[DFT-LDA] layered Ruddlesden-Popper perovskite Sr2SnO4, at zero stress (remark: not checked against measurements): energy relative to 1 perovskite SrSnO3 + 1 rock-salt SrO = -92.9 meV per formula unit